Calculated properties

Task: estimate the SevenNet-l3i5 (machine-learned potential) result for CrMnPt6 in P4/mmm, No. 123.
Answer: E_mix (ref. MnPt3 and CrPt3, both Pm-3m) -10.81 meV/atom